Calculated properties

DFT (r2SCAN) run on Ga3O3(PO4) in R3m, rhombohedral, 300 K finished: phonon thermal conductivity = 6.3 W/(m·K), lattice thermal conductivity κl in the absence of isotopic disorder = 6.3 W/(m·K), lattice thermal conductivity of a polycrystal with 100 nm grains = 4.3 W/(m·K), phonon thermal diffusivity Dph = 2.4 mm²/s, constant-volume heat capacity = 2.57 MJ/(m³ K), heat-capacity-weighted anharmonic linewidth (% of frequency) = 2.1
DFT (r2SCAN) run on BaAu in Pnma (remark: without LO-TO splitting) finished: highest optical phonon frequency at Γ = 100 cm⁻¹
HSE06 + spin-orbit coupling run on Cs3VO(CO3)(O2)2 in Cm, monoclinic, p-type transport (remark: The holes are so heavy that they may hop rather than move in bands, which the calculation assumes) finished: absolute Seebeck coefficient S(T = 300 K) at doping level N = 1e+18 cm⁻³ = 778 uV/K, absolute Seebeck coefficient S(T = 300 K) at doping level N = 1e+19 cm⁻³ = 579 uV/K, absolute Seebeck coefficient S(T = 300 K) at doping level N = 1e+20 cm⁻³ = 380 uV/K, absolute Seebeck coefficient S(T = 300 K) at doping level N = 1e+21 cm⁻³ = 175 uV/K
HSE06 + spin-orbit coupling run on InSbSe2 in R-3m, rhombohedral, free carriers (electrons) finished: maximum PF/τ at 300 K = 20 ×10¹⁰ W/(m K² s), maximum PF/τ at 600 K = 54 ×10¹⁰ W/(m K² s), maximum PF/τ at 900 K = 95 ×10¹⁰ W/(m K² s)
DFT (r2SCAN) run on ordered W0.875Mo0.125Se2 in P-6m2, hexagonal finished: Kurtz–Perry effective second-harmonic generation coefficient dKP = 1.63 pm/V, d_max for E(2ω) ∥ E(ω) = 2.37 pm/V, Miller's delta = 0.001 pm/V
r2SCAN + spin-orbit coupling run on orthorhombic lanthanum yttrium oxide in Pnma, orthorhombic, free carriers (electrons) finished: absolute Seebeck coefficient S(T = 600 K) at doping level N = 1e+18 cm⁻³ = -774 uV/K, absolute Seebeck coefficient S(T = 600 K) at doping level N = 1e+19 cm⁻³ = -576 uV/K, absolute Seebeck coefficient S(T = 600 K) at doping level N = 1e+20 cm⁻³ = -380 uV/K, absolute Seebeck coefficient S(T = 600 K) at doping level N = 1e+21 cm⁻³ = -196 uV/K
DFT (r2SCAN) run on YCuOTe in P4/nmm, tetragonal finished: mass-specific isochoric heat capacity at 298 K = 0.305 J/(g K)
r2SCAN and r2SCAN+rVV10 run on orthorhombic germanium disulfide in Fdd2, orthorhombic (remark: signs depend on the cell's orientation) finished: ionic contribution to the clamped EO tensor element r51 = -1.07 pm/V, ionic contribution to the clamped EO tensor element r13 = -0.24 pm/V, ionic contribution to the clamped EO tensor element r33 = -0.54 pm/V, ionic contribution to the clamped EO tensor element r42 = 0.63 pm/V, ionic contribution to the clamped EO tensor element r23 = 0.44 pm/V
DFT (r2SCAN) run on magnesium pyrovanadate (Mg2V2O7) in P-1, triclinic finished: mean CLTE (100 K) = 5.4 ×10⁻⁶ K⁻¹, mean CLTE (200 K) = 10.3 ×10⁻⁶ K⁻¹, mean CLTE (300 K) = 12.4 ×10⁻⁶ K⁻¹, mean CLTE (400 K) = 13.4 ×10⁻⁶ K⁻¹, mean CLTE (500 K) = 13.9 ×10⁻⁶ K⁻¹, mean CLTE (700 K) = 14.4 ×10⁻⁶ K⁻¹
r2SCAN+U and HSE06 run on Pb3Mn3(TeO6)(PO4)2 in P321 finished: optical permittivity ε_opt = 3.49, refractive index = 1.87, birefringence = 0.006, below-bandgap Fresnel reflectance = 0.092, electronic polarizability volume = 36.5 Å³ per formula unit, ωLO,max = 1100 cm⁻¹
r2SCAN+rVV10 run on C2H9NO6P2 in P-1, triclinic (remark: has imaginary modes; without LO-TO splitting) finished: highest optical phonon frequency at Γ = 3412 cm⁻¹
r2SCAN+U run on Ba4NiSbO8 in Cmmm finished: root mean square displacement (RMSD) of Ba along the crystallographic a axis at 298 K = 0.084 Å, root-mean-square displacement of barium atoms along b at 298 K = 0.072 Å, rms displacement of Ba along c at 298 K = 0.083 Å, root mean square displacement (RMSD) of Ni along the crystallographic a axis at 298 K = 0.070 Å, root-mean-square displacement of nickel atoms along b at 298 K = 0.065 Å, rms displacement of Ni along c at 298 K = 0.070 Å